Calculated properties

When a Zn atom (with a share of the trapped electrons; neighbours O at 2.03, 2.04 and 2.13 Å; nearest metal Ga at 2.56 Å; 1.8 Å from the defect) at an O vacancy (charge 0; the missing O was bonded to 1 In, 1 Ga and 1 Zn; nearest metals Ga at 1.7 Å, Zn at 1.8 Å, In at 2.4 Å, Zn at 3.2 Å and In at 3.4 Å) in amorphous InGaZnO₄ is calculated with LAK ΔSCF on r2SCAN geometries (remark: not checked against measurements; a learned potential made the glass), the core-level Zn 2p binding-energy shift (relative to its element's mean in the defect-free film) is -0.18 eV. We ran LAK ΔSCF on r2SCAN geometries on a Zn atom (with a share of the trapped electrons; neighbours O at 1.95, 2.09 and 2.10 Å; nearest metal Zn at 2.46 Å; 3.05 Å from the defect) at interstitial H (charge -1; as a hydroxyl; nearest metals Zn at 2.5 Å, Zn at 2.6 Å, Zn at 2.7 Å, Zn at 3.0 Å and Zn at 3.0 Å) in amorphous Ga-Zn mixed oxide with a molar Ga-to-Zn ratio of 1:5 (remark: not checked against measurements; a learned potential made the glass; it may ionize in a larger cell; metals trap two of the electrons, and in HSE06 such forms are almost never as stable as charge +1; without the cell's charged background, about 0.2 eV higher per unit of positive charge) and found that its core-level Zn 2p binding-energy shift (relative to its element's mean in the defect-free film) is -0.90 eV.